OH-terminated α-quartz SiO2(0001) with 9.7 OH nm⁻² as geminal silanols, surface O atom (bonded to H, and to F of the adsorbate; donating an H bond to O; 1.6 Å above the adsorbate-free surface's top heavy atom) beside reacted F2 (split into FHO (with OH from the slab, with no bond to the surface) and F (on Si)), 0.70 nm⁻² coverage; r2SCAN+rVV10 (remark: other products may be lower); r(O-H) 0.99 Å; O–F bond length to the adsorbate 1.44 Å; H-bond distance between its own H and the accepting O atom 1.85 Å
hydroxylated α-Al2O3(0001), with 15.3 bridging OH per nm², surface O atom (bonded to H and Al, and to W of the adsorbate; donating 2 H bonds to O; 0.3 Å above the adsorbate-free surface's top heavy atom) beside intact adsorbed WOF4, coverage 0.73 per nm²; r2SCAN+rVV10; r(O-H) 0.99 Å; r(O-Al) 1.92 Å; O–W bond length to the adsorbate 2.29 Å; minimum hydrogen–acceptor distance in hydrogen bonds donated to oxygen 1.99 Å
hydroxylated wurtzite ZnO(10-10), with 3.0 terminal OH, 3.0 bridging OH and 3.0 H2O per nm², surface O atom (bonded to 2 H and Zn; donating 2 H bonds to O; level with the surface's top heavy atom; one of 4 alike); r2SCAN+rVV10; r(O-H) 1.00 Å; r(O-Zn) 2.02 Å; minimum hydrogen–acceptor distance in hydrogen bonds donated to oxygen 1.68 Å
non-crystalline HfO2 carrying 6.7 OH per nm² of surface, O atom (bonded to H and C; donating an H bond to O) of intact adsorbed HCOOH, 0.84 nm⁻² coverage; r2SCAN+rVV10 (remark: one small patch, and a learned potential made the glass; at best metastable, as a reacted form is lower); r(O-H) 1.06 Å; r(O-C) 1.29 Å; H-bond distance between its own H and the accepting O atom 1.43 Å; vertical position with respect to the top non-H surface atom prior to adsorption -0.9 Å
amorphous InGaZnO4 with 6.9 OH per nm², surface O atom (bonded to H, and to C of the adsorbate; donating an H bond to O; 1.2 Å above the adsorbate-free surface's top heavy atom) beside reacted CO2 (turned into CHO3 (with OH from the slab, on In and Zn)), coverage 0.86 per nm²; r2SCAN+rVV10 (remark: one small patch, and a learned potential made the glass; the surface is metastable, as it has a lower form; other products may be lower); r(O-H) 1.01 Å; O–C bond length to the adsorbate 1.31 Å; H-bond distance between its own H and the accepting O atom 1.59 Å
clean (110)-oriented RuAl surface, O atom (bonded to H and C) of intact adsorbed hexafluoroacetylacetone (enol), 1.00 nm⁻² coverage; r2SCAN+rVV10; r(O-H) 0.97 Å; r(O-C) 1.42 Å; vertical position with respect to the top non-H surface atom prior to adsorption 2.5 Å
H:Si0.5Ge0.5(100)-(2×1) with both atoms of every dimer singly H-terminated, O atom (in C3H7O2; bonded to H and C) of reacted EtCOOH (turned into C3H7O2 (with H from the slab, on Si)), 0.82 nm⁻² coverage; r2SCAN+rVV10 (remark: one random arrangement of the alloy; other products may be lower); r(O-H) 0.97 Å; r(O-C) 1.41 Å; vertical position with respect to the top non-H surface atom prior to adsorption 1.4 Å
clean Mo(110) surface, O atom (in OH; bonded to H, and to 3 Mo of the surface) of reacted H2O (split into OH (on Mo) and H (on Mo)), 0.89 nm⁻² coverage; r2SCAN+rVV10 (remark: other products may be lower); r(O-H) 0.96 Å; min. O-Mo bond length (to surface) 2.12 Å; length of the longest bond from oxygen to surface molybdenum 2.23 Å; vertical position with respect to the top non-H surface atom prior to adsorption 1.4 Å
clean Rh(111) surface, O atom (bonded to H and O) of intact adsorbed H2O2, 1.01 nm⁻² coverage; r2SCAN+rVV10 (remark: at best metastable, as a reacted form is lower); r(O-H) 0.99 Å; O–O bond length 1.46 Å; vertical position with respect to the top non-H surface atom prior to adsorption 2.9 Å
F-terminated Si(100)-(2×1) (one F per dimer atom), O atom (in OH; bonded to H, and to Si of the surface; accepting an H bond from O) of reacted H2O2 (split into 2 × OH (on Si)), 0.85 nm⁻² coverage; r2SCAN+rVV10 (remark: other products may be lower); r(O-H) 0.96 Å; interatomic distance of the O-Si bond (adsorbate to substrate) 1.65 Å; H···acceptor distance of the hydrogen bond accepted from O 1.69 Å; vertical position with respect to the top non-H surface atom prior to adsorption 0.0 Å
4H-SiC(0001) surface with one OH bonded to each topmost Si atom, surface O atom (bonded to H and Si, and to Hf of the adsorbate; donating an H bond to O; level with the adsorbate-free surface's top heavy atom; one of 3 alike) beside intact adsorbed Hf(OMe)4, 1.02 nm⁻² coverage; r2SCAN+rVV10 (remark: an idealized termination); r(O-H) 0.97 Å; r(O-Si) 1.67 Å; O–Hf bond length to the adsorbate 2.41 Å; H-bond distance between its own H and the accepting O atom 2.16 Å
Ir(111)-(2×2) with 0.25 ML of O in fcc sites, O atom (bonded to H and C; donating an H bond to O) of intact adsorbed HCOOH, 0.98 nm⁻² coverage; r2SCAN+rVV10; r(O-H) 1.01 Å; r(O-C) 1.29 Å; H-bond distance between its own H and the accepting O atom 1.54 Å; vertical position with respect to the top non-H surface atom prior to adsorption 2.1 Å
distorted cubic TaN(100) without adsorbates, O atom (bonded to H and O, and to Ta of the surface) of intact adsorbed H2O2, 0.65 nm⁻² coverage; r2SCAN+rVV10 (remark: the thin slab distorts; the surface is metastable, as it has a lower form; at best metastable, as a reacted form is lower); r(O-H) 0.97 Å; O–O bond length 1.46 Å; interatomic distance of the O-Ta bond (adsorbate to substrate) 2.26 Å; vertical position with respect to the top non-H surface atom prior to adsorption 1.6 Å
hydroxylated tetragonal SrTiO3(001), SrO-ended, with 3.3 OH that bridge two Sr and 3.3 lattice OH per nm², surface O atom (bonded to H, Ti and 2 Sr; donating an H bond to O; 1.5 Å below the surface's top heavy atom; one of 4 alike); r2SCAN+rVV10 (remark: the real surface's full reconstruction is left out; the surface is metastable, as it has a lower form); r(O-H) 1.01 Å; r(O-Ti) 2.09 Å; shortest O-Sr bond distance 2.54 Å; longest O-Sr bond distance 2.55 Å; H-bond distance between its own H and the accepting O atom 1.55 Å
bare NiAl(110), O atom (bonded to H and C) of intact adsorbed EtCOOH, coverage 1.08 per nm²; r2SCAN+rVV10; r(O-H) 1.01 Å; r(O-C) 1.30 Å; vertical position with respect to the top non-H surface atom prior to adsorption 3.0 Å